At the HSE03 level, Pt incorporated on the Fe sublattice (Pt_Fe) (site 1 of 2) in triiron tetraoxide (space group No. 38) (on 1 of 18 sublattice sites) shows a net spin moment of the cell of 4 μB and a largest spin moment on one atom of 4.117 μB.